Computed values

Compound & Space group & Case & Functional & Mean energy to give off all its B as a solid by the RPA [eV per B atom] \\
\hline
Ni2B & I4/mcm & reaction: emptying_B & the RPA on a reaction (on r²SCAN's orbitals) & 0.65 \\